DFT results

compound  symmetry  system  functional  remark  result
TiGeO4  No. 65  temperature: 300  Boltzmann equation in PET-MAD, on a structure that the potential relaxed and DFT didn't  -  average lattice thermal conductivity at 300 K from the Boltzmann transport equation with a machine-learned potential 18.89 W/mK; largest principal value of the lattice thermal conductivity tensor at 300 K (machine learning interatomic potential, phonon BTE) 25.36 W/mK; lowest principal lattice thermal conductivity (LTC) at 300 K from a phonon BTE calculation with a machine learning potential (MLP) 14.53 W/mK; κ_L anisotropy (max/min) at 300 K from the phonon BTE with an ML potential 1.75; average isotopically pure lattice thermal conductivity at 300 K (BTE, machine-learning potential) 19.19 W/mK; average phonon linewidth-to-frequency ratio at 300 K from the Boltzmann transport equation with a machine-learned interatomic potential 2.45 %
TlRaO3  No. 140  -  r²SCAN, Reuss's bound at 300 K  -  r2SCAN Reuss-averaged bulk modulus at 300 K 79.4 GPa
NaBa2WO4N  P4mm  -  DFT-r2SCAN  -  mean atomic volume 15.7 Å3/atom
MgAl2TiO6  No. 146  temperature: 300, grain: 20  Boltzmann equation in PET-MAD, on a structure that the potential relaxed and DFT didn't  -  average lattice thermal conductivity at 300 K from the Boltzmann transport equation with a machine-learned potential 12.67 W/mK; largest principal value of the lattice thermal conductivity tensor at 300 K (machine learning interatomic potential, phonon BTE) 13.31 W/mK; lowest principal lattice thermal conductivity (LTC) at 300 K from a phonon BTE calculation with a machine learning potential (MLP) 11.40 W/mK; κ_L anisotropy (max/min) at 300 K from the phonon BTE with an ML potential 1.17; average isotopically pure lattice thermal conductivity at 300 K (BTE, machine-learning potential) 12.76 W/mK; average phonon linewidth-to-frequency ratio at 300 K from the Boltzmann transport equation with a machine-learned interatomic potential 1.37 %
Ag2HfTiO2(AsO4)2  No. 33  -  DFT-HSE06  -  calculated VBM–CBM gap 4.03 eV
spinel MgRh2O4  -  -  DFT-r2SCAN  -  direction-averaged CLTE at 300 K (full QHA with r2SCAN) 4.6 10⁻⁶/K; fraction of the positive contribution to thermal expansion canceled by modes with negative Grüneisen parameters at 300 K (r2SCAN) 7 %; ratio of lattice thermal conductivity to coefficient of linear thermal expansion at 300 K (r2SCAN) 12.33 MW/m
MgCo6GaGe5  No. 187  double counting: fixed, bands: r2scan, kelvin: 600  r²SCAN+DMFT at 600 K with a fixed double counting, paramagnetic, with an assumed rate for phonons  with mostly assumed scattering  DMFT resistivity at 600 K 48 micro-ohm cm; DMFT Seebeck coefficient at 600 K -35 μV K⁻¹
InTaO4  I41md  temperature: 300  Boltzmann equation in r²SCAN  -  average lattice thermal conductivity at 300 K from the Boltzmann transport equation with r2SCAN 10.05 W/mK; lattice thermal conductivity along the least conductive direction at 300 K (r2SCAN) 9.40 W/mK; ratio of κ_L in the most conductive direction to that in the least conductive at 300 K (Boltzmann transport, r²SCAN) 1.21; mean relative spectral width of the phonon modes at 300 K from Boltzmann transport theory at the r²SCAN level 2.19 %; fractional contribution of intermode tunnelling to κ_ph at T = 300 K from the phonon Boltzmann equation in r2SCAN 4.99 %